rutile GeO2, Mg(i), chemical potentials referenced to the elemental phases by r²SCAN with HSE06 band edges (remark: a lower state may be missing; not checked against measurements) => defect formation energy E^f for a mid-gap Fermi level -1.56 eV, energetically most favorable charge state, Fermi level halfway between VBM and CBM 2 e
alpha-GeTe (R3m), Bi(Ge), chemical potentials referenced to the elemental phases by r²SCAN+rVV10 with HSE06 band edges (remark: not checked against measurements) => defect formation energy E^f for a mid-gap Fermi level 0.17 eV, energetically most favorable charge state, Fermi level halfway between VBM and CBM 1 e
alpha-GeSe, Li(Ge), chemical potentials referenced to the elemental phases by HSE06 hybrid DFT (remark: not checked against measurements) => defect formation energy E^f for a mid-gap Fermi level -1.73 eV, energetically most favorable charge state, Fermi level halfway between VBM and CBM -1 e, formation energy at the VBM for charge state -1 -1.05 eV
3R-MoS2 (R3m), C(S), 3a site, 3-fold coordinated by Mo, average neighbour distance 2.40 Å, with elemental reservoirs by HSE06 hybrid DFT (remark: not checked against measurements) => defect formation energy E^f for a mid-gap Fermi level 3.86 eV, energetically most favorable charge state, Fermi level halfway between VBM and CBM -1 e, formation energy at the VBM for charge state 0 3.89 eV, formation energy at the VBM for charge state -1 4.53 eV
zinc-blende GaP, Cu(Ga), chemical potentials referenced to the elemental phases by r²SCAN with HSE06 band edges (remark: not checked against measurements) => defect formation energy E^f for a mid-gap Fermi level 1.50 eV, energetically most favorable charge state, Fermi level halfway between VBM and CBM -2 e
alpha-Si3N4, Pb(Si), Wyckoff position 6c, 4-fold coordinated by N, mean distance 1.74 Å, elemental reservoirs by rev-vdW-DF2 with HSE06 band edges (remark: not converged with the cell's size; not checked against measurements) => defect formation energy E^f for a mid-gap Fermi level 7.04 eV, energetically most favorable charge state, Fermi level halfway between VBM and CBM -2 e
sphalerite ZnSe, Cl(i), chemical potentials referenced to the elemental phases by rev-vdW-DF2 with HSE06 band edges (remark: a lower state may be missing; not checked against measurements) => defect formation energy E^f for a mid-gap Fermi level 1.44 eV, energetically most favorable charge state, Fermi level halfway between VBM and CBM 1 e
MgAl2O4 spinel (Fd-3m), C on Al's site, with the pure elements as reservoirs by rev-vdW-DF2 with HSE06 band edges (remark: not checked against measurements) => defect formation energy E^f for a mid-gap Fermi level 9.22 eV, energetically most favorable charge state, Fermi level halfway between VBM and CBM 1 e
wurtzite GaN (P63mc), K(i), chemical potentials referenced to the elemental phases by rev-vdW-DF2 with HSE06 band edges (remark: a lower state may be missing; not checked against measurements) => defect formation energy E^f for a mid-gap Fermi level 7.23 eV, energetically most favorable charge state, Fermi level halfway between VBM and CBM 1 e
hexagonal La2O3, Pd(i), chemical potentials referenced to the elemental phases by rev-vdW-DF2 with HSE06 band edges (remark: a lower state may be missing; not checked against measurements) => defect formation energy E^f for a mid-gap Fermi level 3.47 eV, energetically most favorable charge state, Fermi level halfway between VBM and CBM 0.00 e
zinc-blende InP, Nb(In), chemical potentials referenced to the elemental phases by r²SCAN+rVV10 with HSE06 band edges (remark: not checked against measurements) => defect formation energy E^f for a mid-gap Fermi level 0.99 eV, energetically most favorable charge state, Fermi level halfway between VBM and CBM 0.00 e
GeSi3 (P-4m2), Mg(Ge), ordered structure, atoms exchanged with the bulk elements by HSE06 hybrid DFT (remark: not checked against measurements) => defect formation energy E^f for a mid-gap Fermi level 2.77 eV, energetically most favorable charge state, Fermi level halfway between VBM and CBM -1 e, formation energy at the VBM for charge state 0 2.82 eV, formation energy at the VBM for charge state -1 3.23 eV, formation energy at the VBM for charge state -2 3.91 eV
wurtzite ZnO, Ce(Zn), chemical potentials referenced to the elemental phases by HSE06 hybrid DFT (remark: a hybrid suits this metal reservoir poorly; not checked against measurements) => defect formation energy E^f for a mid-gap Fermi level -5.05 eV, energetically most favorable charge state, Fermi level halfway between VBM and CBM 2 e, formation energy at the VBM for charge state +2 -7.59 eV, formation energy at the VBM for charge state +1 -6.22 eV
c-BN, Ga(B), chemical potentials referenced to the elemental phases by HSE06 hybrid DFT (remark: not checked against measurements) => defect formation energy E^f for a mid-gap Fermi level 4.72 eV, energetically most favorable charge state, Fermi level halfway between VBM and CBM 0.00 e, formation energy at the VBM for charge state 0 4.72 eV
zinc indium gallium oxide ZnInGaO4 (R3m), Au(Zn), chemical potentials referenced to the elemental phases by r²SCAN with HSE06 band edges (remark: not checked against measurements) => defect formation energy E^f for a mid-gap Fermi level 4.45 eV, energetically most favorable charge state, Fermi level halfway between VBM and CBM 1 e
yttrium aluminum nitride YAl3N4 (Cm), B(Y), ordered structure, atoms exchanged with the bulk elements by HSE06 hybrid DFT (remark: a hybrid suits this metal reservoir poorly; not checked against measurements) => defect formation energy E^f for a mid-gap Fermi level 0.92 eV, energetically most favorable charge state, Fermi level halfway between VBM and CBM 0.00 e, formation energy at the VBM for charge state +2 -1.28 eV, formation energy at the VBM for charge state 0 0.92 eV